amorphous InGaZnO4 with a low mass density of 4.75 g cm⁻³, O atom (bonded to 2 In and 1 Ga at 1.83 to 2.14 Å), quenched sample no. 6, free of defects / HSE06 on r2SCAN geometries (remark: such values missed their lab check; a learned potential made the glass) / ¹⁷O quadrupolar coupling constant C_Q 5.79 MHz
amorphous In-Ga-Zn oxide (In:Ga:Zn = 2:1:1), O atom (bonded to 2 In, 1 Ga and 1 Zn; 3.06 Å from the defect) at interstitial H (charge -1; as H on metal; nearest metals Zn at 1.5 Å, Ga at 2.1 Å, In at 2.6 Å, In at 3.2 Å and Ga at 3.5 Å) / HSE06 on r2SCAN geometries (remark: such values missed their lab check; a learned potential made the glass; usually not the lowest form at this charge) / ¹⁷O quadrupolar coupling constant C_Q -2.59 MHz
non-crystalline In–Ga–Zn oxide with [In]:[Ga]:[Zn] = 1:1:2, O atom (bonded to 1 In, 1 Ga and 2 Zn at 1.84 to 2.32 Å), quenched sample no. 6, free of defects / DFT-r2SCAN (remark: such values missed their lab check; a learned potential made the glass) / ¹⁷O quadrupolar coupling constant C_Q 1.93 MHz / quadrupolar asymmetry parameter ηQ 0.38
non-crystalline In–Ga–Zn oxide with [In]:[Ga]:[Zn] = 10:1:1, O atom (bonded to 2 In and 1 Ga; 2.21 Å from the defect) at interstitial H (charge +1; as a hydroxyl; nearest metals In at 2.6 Å, In at 2.6 Å, Ga at 2.7 Å, In at 3.1 Å and Zn at 3.2 Å) / LAK on r2SCAN geometries (remark: such values missed their lab check; a learned potential made the glass) / ¹⁷O quadrupolar coupling constant C_Q 3.25 MHz
amorphous In-Ga-Zn oxide (In:Ga:Zn = 5:1:6), O atom (bonded to 2 In, 1 Ga and 1 Zn; 2.68 Å from the defect) at an O vacancy holding one H (charge -1; as H on metal; the missing O was bonded to 4 In; nearest metals In at 1.7 Å, In at 2.2 Å, In at 2.3 Å, In at 2.6 Å and In at 3.7 Å) / HSE06 on r2SCAN geometries (remark: such values missed their lab check; a learned potential made the glass; it may ionize in a larger cell; metals trap two of the electrons, and in HSE06 such forms are almost never as stable as charge +1) / ¹⁷O quadrupolar coupling constant C_Q 2.36 MHz
non-crystalline In–Ga–Zn oxide with [In]:[Ga]:[Zn] = 1:2:1, O atom (bonded to 1 Ga and 2 Zn at 1.83 to 1.94 Å), quenched sample no. 4, free of defects / LAK on r2SCAN geometries (remark: such values missed their lab check; a learned potential made the glass) / ¹⁷O quadrupolar coupling constant C_Q 4.58 MHz
amorphous-phase Ga2O3, O atom (bonded to 3 Ga; 2.89 Å from the defect) at an O vacancy (charge 0; the missing O was bonded to 3 Ga; nearest metals Ga at 1.5 Å, Ga at 1.6 Å, Ga at 2.5 Å, Ga at 3.3 Å and Ga at 3.3 Å) / LAK on r2SCAN geometries (remark: such values missed their lab check; a learned potential made the glass) / ¹⁷O quadrupolar coupling constant C_Q 4.76 MHz
amorphous GaZnO_x (Ga/Zn = 1/1), O atom (bonded to 1 Ga and 3 Zn; 2.87 Å from the defect) at an O vacancy holding one H (charge -1; as H on metal; the missing O was bonded to 2 Ga and 1 Zn; nearest metals Ga at 1.9 Å, Zn at 1.9 Å, Ga at 2.4 Å, Zn at 3.2 Å and Ga at 3.3 Å) / LAK on r2SCAN geometries (remark: such values missed their lab check; a learned potential made the glass; metals trap two of the electrons, and in HSE06 such forms are almost never as stable as charge +1) / ¹⁷O quadrupolar coupling constant C_Q 3.08 MHz
amorphous GaZnO_x (Ga/Zn = 1/2), O atom (bonded to 1 Ga and 2 Zn; 2.93 Å from the defect) at an O vacancy holding one H (charge -1; as H on metal; the missing O was bonded to 4 Zn; nearest metals Zn at 1.6 Å, Zn at 1.8 Å, Zn at 1.9 Å, Zn at 2.1 Å and Zn at 2.9 Å) / LAK on r2SCAN geometries (remark: such values missed their lab check; a learned potential made the glass; it may ionize in a larger cell; metals trap two of the electrons, and in HSE06 such forms are almost never as stable as charge +1) / ¹⁷O quadrupolar coupling constant C_Q 5.13 MHz
non-crystalline In–Ga–Zn oxide with [In]:[Ga]:[Zn] = 3:1:1, O atom (bonded to 2 In and 2 Zn; 3.29 Å from the defect) at interstitial H (charge +1; as a hydroxyl; nearest metals Zn at 2.4 Å, Zn at 2.4 Å, In at 2.6 Å, Zn at 2.8 Å and Zn at 2.9 Å) / LAK on r2SCAN geometries (remark: such values missed their lab check; a learned potential made the glass) / ¹⁷O quadrupolar coupling constant C_Q -1.62 MHz
amorphous InGaO_x (In/Ga = 1/1), O atom (bonded to 1 In and 2 Ga; 3.60 Å from the defect) at interstitial H (charge +1; as a hydroxyl; nearest metals Ga at 2.5 Å, Ga at 2.7 Å, In at 2.7 Å, In at 2.7 Å and Ga at 2.8 Å) / LAK on r2SCAN geometries (remark: such values missed their lab check; a learned potential made the glass) / ¹⁷O quadrupolar coupling constant C_Q 4.96 MHz
non-crystalline In–Ga–Zn oxide with [In]:[Ga]:[Zn] = 2:1:2, O atom (bonded to 1 In, 1 Ga and 2 Zn at 1.85 to 2.20 Å), quenched sample no. 4, free of defects / r2SCAN with semicore states (remark: such values missed their lab check; a learned potential made the glass) / ¹⁷O quadrupolar coupling constant C_Q -2.29 MHz
non-crystalline In–Ga–Zn oxide with [In]:[Ga]:[Zn] = 2:1:3, O atom (bonded to 3 In and 1 Zn; 2.76 Å from the defect) at an O vacancy holding one H (charge +1; as H on metal; the missing O was bonded to 2 In and 1 Zn; nearest metals Zn at 1.8 Å, In at 2.0 Å, In at 2.3 Å, In at 3.3 Å and Zn at 3.5 Å) / DFT-r2SCAN (remark: such values missed their lab check; a learned potential made the glass; the sign means little, as η is near 1) / ¹⁷O quadrupolar coupling constant C_Q -0.82 MHz / quadrupolar asymmetry parameter ηQ 0.92
non-crystalline In–Ga–Zn oxide with [In]:[Ga]:[Zn] = 4:2:3, O atom (bonded to 3 In and 1 Zn; to 3 In without the defect; 2.54 Å from the defect) at an O vacancy holding one H (charge +1; as H on metal; the missing O was bonded to 1 In, 1 Ga and 1 Zn; nearest metals Ga at 2.0 Å, Zn at 2.0 Å, In at 2.2 Å, In at 3.2 Å and In at 3.3 Å) / LAK on r2SCAN geometries (remark: such values missed their lab check; a learned potential made the glass; includes a lasting rearrangement of the glass) / ¹⁷O quadrupolar coupling constant C_Q -1.92 MHz
amorphous In-Ga-Zn oxide (In:Ga:Zn = 1:4:1), O atom (bonded to 2 In and 1 Ga; 3.02 Å from the defect) at interstitial H (charge -1; as H on metal; nearest metals In at 1.9 Å, In at 2.0 Å, Zn at 2.8 Å, In at 2.9 Å and Ga at 3.2 Å) / HSE06 on r2SCAN geometries (remark: such values missed their lab check; a learned potential made the glass; usually not the lowest form at this charge; the sign means little, as η is near 1) / ¹⁷O quadrupolar coupling constant C_Q 5.55 MHz
non-crystalline In–Ga–Zn oxide with [In]:[Ga]:[Zn] = 1:3:6, O atom (of a hydroxyl; neighbours Ga at 2.01 Å (which has 4 O), Zn at 2.07 Å (4 O), In at 2.27 Å (5 O); H at 1.013 Å; 1.01 Å from the defect) at interstitial H (charge +1; as a hydroxyl; nearest metals Ga at 2.4 Å, In at 2.6 Å, In at 2.6 Å, Zn at 2.7 Å and Zn at 2.9 Å) / DFT-r2SCAN (remark: such values missed their lab check; a learned potential made the glass; the sign means little, as η is near 1) / ¹⁷O quadrupolar coupling constant C_Q 3.88 MHz / quadrupolar asymmetry parameter ηQ 0.92